First-principles data

- rhombohedral Gd1 Se2 Tl1 [R-3m, rhombohedral]: r2SCAN shear modulus G 24 GPa, E 61 GPa
- hexagonal N<sub>2</sub>SeZr<sub>2</sub> [P6<sub>3</sub>/mmc, hexagonal]: full matrix elements in PBEsol, on HSE06's bands hole mobility μ<sub>h</sub> (full matrix elements) 170 cm²/(V s)
- zinc-blende GeSi [F-43m]: HSE06 min[E<sub>CB2</sub>(k) − E<sub>CB1</sub>(k)] for k near the CBM (HSE06, up to 5 eV) 0.28 eV
- rhombohedral CdGa<sub>4</sub>SSb<sub>4</sub> [R3m, rhombohedral], temperature: 900, doping: 19: r2SCAN N<sub>v</sub>*K* for 10¹⁹ electrons/cm³ at T = 900 K 0.9, n-type power factor anisotropy at 900 K (best-axis peak over worst-axis value at the same doping) 1.6, Fermi surface complexity factor at a hole concentration of 10¹⁹ cm⁻³ and 900 K 0.6, ratio of the maximum p-type power factor along the best axis to the worst-axis power factor at the same carrier concentration and 900 K 5.3, two-signed thermopower at 900 K -61 μV K⁻¹
- stillwellite-type AsBBaO<sub>5</sub>, temperature: 300: Boltzmann equation in PBEsol PBEsol-BTE ⟨κ<sub>lat</sub>⟩ at 300 K 1.38 W m-1 K-1, smallest principal value of the PBEsol BTE lattice thermal conductivity tensor at 300 K 0.78 W m-1 K-1, PBEsol-BTE phonon thermal conductivity anisotropy factor (maximum/minimum) at T = 300 K 3.32, average fractional linewidth Γ/ω at T = 300 K from the phonon BTE with PBEsol force constants 5.40 %, relative contribution of phonon coherences to the lattice thermal conductivity at 300 K (BTE, PBEsol) 36.69 %
- ilmenite BiNaO<sub>3</sub>: AMSET without the carriers' screening of phonons (r²SCAN's bands fitted to HSE06's, with spin-orbit coupling) μ<sub>n</sub> at 900 K from AMSET 9 cm²/(V s), peak n-type thermoelectric power factor S²σ at 900 K from AMSET 2.4 μW/(cm K²), AMSET thermopower at n = 10¹⁹ cm⁻³ and T = 900 K -312 μV K⁻¹, peak dimensionless figure of merit for electron carriers at 900 K with an assumed phonon thermal conductivity κ<sub>ph</sub> 0.19, electron drift mobility along the second-best axis at T = 900 K from AMSET 10 cm²/(V s), polar optical phonon scattering rate of electrons in the pure crystal at 900 K 413.6 per ps
- monoclinic CrMgO<sub>7</sub>P<sub>2</sub> [C2, monoclinic]: r²SCAN+U, with HSE06's ε∞ max. Gamma-point phonon frequency (incl. LO/TO splitting) 1259 cm^-1
- Ti2Ta2C3 [C2/m]: the Boltzmann equation for a metal (on r²SCAN's electron-phonon coupling, with PBEsol's spin-orbit correction) r2SCAN electron mean free path at 300 K, including any spin-orbit correction 10.3 nm, resistivity due to electron-phonon scattering at 300 K 30.69 uOhm cm, r2SCAN resistivity of a square wire of width 8 nm at 300 K, including any spin-orbit correction 54.0 uOhm cm, r2SCAN Drude scattering time τ of electrons at 300 K, including any SOC correction 24.9 fs, resistivity along the most resistive direction divided by that along the least resistive (r²SCAN, any spin-orbit correction included) 1.40, r2SCAN electron-phonon resistivity at 300 K in the lowest-resistivity direction, including any SOC correction 25.23 uOhm cm
- monoclinic Cu<sub>3</sub>RbSe<sub>2</sub> [C2/m, monoclinic]: HSE06 formation energy per atom -0.6 eV atom⁻¹
- CsGaS<sub>2</sub>-mC16 [C2/c, monoclinic]: AMSET without the carriers' screening of phonons (r²SCAN's bands fitted to HSE06's, with spin-orbit coupling) polar optical phonon (POP) fraction of intrinsic electron scattering at 600 K 98 %, thermoelectric power factor (PF) anisotropy ratio, best/worst axis, with electron doping optimised for the best axis (AMSET, T = 600 K) 13.8, AMSET-calculated best-axis power factor (PF) at 600 K, maximized over electron concentration 7.3 μW/(cm K²), electron conductivity σ<sub>n</sub> at 600 K (10¹⁹ electrons/cm³, AMSET) 13 S/cm, electron drift mobility μ computed using AMSET at a carrier density of 10¹⁹ cm⁻³ and 600 K 8 cm²/(V s)
- Sc3SbTe2 [Immm]: r²SCAN+rVV10, for the best-conducting or the mean polarisation (remark: above a zero of ε1 at 1.35 eV that is too damped to count) lowest plasmon excitation energy (polarization-averaged or polarized along the best-conducting direction) 16.41 eV
- orthorhombic CeCsCuS<sub>3</sub> [Cmcm, orthorhombic]: Boltzmann equation in r²SCAN+rVV10 relative coherence contribution to the lattice thermal conductivity at 300 K (dispersion-corrected r2SCAN) 5.35 %, max/min LTC anisotropy at 300 K (DFT-r2SCAN + BTE) 2.96, smallest eigenvalue of the κ<sub>L</sub> tensor at 300 K (r2SCAN-BTE) 1.10 W m-1 K-1, mean fractional phonon linewidth ⟨Γ/ω⟩ at T = 300 K from vdW-corrected r²SCAN 2.4 %, lattice thermal conductivity (κ<sub>xx</sub> + κ<sub>yy</sub> + κ<sub>zz</sub>)/3 at 300 K (r2SCAN, BTE) 2.30 W m-1 K-1